DFT (r2SCAN) gives the AgHoSn(10-12) surface [P6_3mc, hexagonal] (outermost layer Ag, subsurface Sn and 2 Ho) a work function of 3.86 eV. DFT (r2SCAN) predicts that the (01-12) surface of Hf2Ru3Sb2 [R3m] (ending in 2 Sb over 2 Ru, from the bulk band edges) has an electron affinity χ of 3.82 eV. DFT (r2SCAN) gives the HfRu2Si(111) surface [Fm-3m, cubic] (outermost layer a half layer of Hf, subsurface Ru, from the bulk band edges) an ionization potential of 2.87 eV. r2SCAN+rVV10 gives the Sb4Sc5Te(010) surface [Immm, orthorhombic] (outermost layer Sb4Sc5Te, subsurface Sb4Sc5Te) an average surface stress (f_xx + f_yy)/2 (positive in tension) of 1.4 N/m.